First-principles data

Compound; System; Functional; Remark; Result
cation-deficient wurtzite Al0.67Sc0.33N with 2.08% of cation sites vacant to compensate O on 6.25% of anion sites; stress-free, one quasi-random Al31Sc16N45O3 cell; r2SCAN+rVV10; -; "theoretical density 3.355 g/cm^3; effective polar phonon frequency (⊥ c) 610 cm-1; effective polar phonon frequency along the c axis 485 cm-1"
polar orthorhombic (Pca21) Hf0.5Zr0.5O2 with Ti on 6.25% of the cation sites; (001) film at +1% biaxial strain, one quasi-random Hf15Zr15Ti2O64 cell; r2SCAN+rVV10; -; "theoretical density 7.950 g/cm^3; ω_eff of the polar phonons 288 cm-1"
tetragonal (P42/nmc) ZrO2 with Gd on 3.12% of the cation sites and F on 1.56% of the anion sites; stress-free, one quasi-random Zr31GdO63F cell; r2SCAN+rVV10; -; "theoretical density 6.156 g/cm^3; ω_eff of the polar phonons 205 cm-1"
Ge-doped m-Hf0.5Zr0.5O2 (P21/c), 6.25 cat% Ge; stress-free, one quasi-random Hf15Zr15Ge2O64 cell; r2SCAN+rVV10; -; "theoretical density 7.844 g/cm^3; ω_eff of the polar phonons 345 cm-1"
Si,C-codoped wurtzite Al0.67Sc0.33N with 8.33% of the cation sites occupied by Si and 8.33% of the anion sites by C; stress-free, one quasi-random Al28Sc16Si4C4N44 cell; r2SCAN+rVV10; -; "theoretical density 3.399 g/cm^3; effective polar phonon frequency (⊥ c) 615 cm-1; effective polar phonon frequency along the c axis 474 cm-1"
wurtzite AlN with Dy on 25% of the cation sites; stress-free, one quasi-random Al36Dy12N48 cell; r2SCAN+rVV10; -; "theoretical density 5.194 g/cm^3; effective polar phonon frequency (⊥ c) 569 cm-1; effective polar phonon frequency along the c axis 485 cm-1"
wurtzite GaN with Y on 16.7% of the cation sites; (0001) film at -2% biaxial strain, one quasi-random Ga40Y8N48 cell; r2SCAN+rVV10; -; "theoretical density 6.036 g/cm^3; effective polar phonon frequency (⊥ c) 534 cm-1; effective polar phonon frequency along the c axis 491 cm-1"
tetragonal (P42/nmc) HfO2; clamped to the polar phase's (101) plane at +3% biaxial strain, in its own lowest orientation; r2SCAN+rVV10; the tetragonal cell is distorted, and is tetragonal only on average; "theoretical density 10.371 g/cm^3; ω_eff of the polar phonons 272 cm-1"